- AlBP2 (space group Pmc21, #26): PBEsol+D3(BJ) (remark: doubtful: it includes the strain energy of another functional's geometry) energy of mixing from BP and AlP in the P63mc structure 204.8 meV/atom
- Au3Cu (space group Pm-3m), -1.5% uniaxial strain along [111]: HSE06 hybrid DFT calculated band gap 0.0 eV; vs lab value: unstrained Au3Cu (ordered L1_2, Pm-3m): band gap 0 eV (metallic, no gap)